Calculated properties

Formula; Case; Method; Remark; Hf 4f7/2 core ionization energy (relative to the vacuum level of the surface with no adsorbate, calibrated using one experimental peak) [eV]
hydroxylated monoclinic HfO2(-111), with 2.3 terminal OH and 2.3 bridging OH per nm²; "surface Hf atom (bonded to 6 O, and to C of the adsorbate; 1.9 Å below the adsorbate-free surface's top heavy atom) beside intact adsorbed GaEt3, coverage 0.76 per nm²"; r²SCAN ΔSCF on r²SCAN+rVV10 geometries; "its lab check passed, but had no case like this; its calibration, in a metal, may not carry over; less sure for a transition metal in a compound"; 21.47